interstitial C near the interface of SiO2 on 4H-SiC(11-20), 0.9 Å into the amorphous SiO2 from interface 1, bonded to 1 C + 1 O at charge +2, bonded to 1 O at charge -2; HSE (remark: one site in one model; one charge is only metastable; includes a wider rearrangement of the stack; the defect moves or rebonds away from this site; this method missed its lab check); thermodynamic transition level ε(+1/0) relative to the 4H-SiC valence band maximum: -0.08 eV; ε(+1/0) relative to the conduction band minimum of 4H-SiC, measured downward: 3.22 eV; trap energy ET − EV for the +1/0 transition, with respect to the a-SiO2 valence band: 2.30 eV; (+1/0) charge transition level below the CBM of amorphous SiO2: 5.17 eV